DFT results

Crystal, Symmetry, Theory, Remark, Result
Na2NiTiO4, P2/m, DFT (PBE), doubtful, directionally averaged hole effective mass (harmonic mean) 1.338 m₀
trigonal ordered In0.5Sc0.5N, P3m1, LAK, doubtful, directionally averaged hole effective mass (harmonic mean) 1.320 m₀
rhombohedral ordered AlP0.6Sb0.4, R3m, DFT (PBE), -, directionally averaged hole effective mass (harmonic mean) 0.249 m₀
Na3SI, Pm-3m, r2SCAN+D4, -, directionally averaged hole effective mass (harmonic mean) 1.061 m₀; arithmetic mean of the Voigt and Reuss shear moduli 13.09 GPa; VRH-averaged elastic modulus E 32.58 GPa; Poisson's ratio from the Hill-averaged bulk and shear moduli 0.244; longitudinal sound velocity vl (polycrystalline) 3.861 km s⁻¹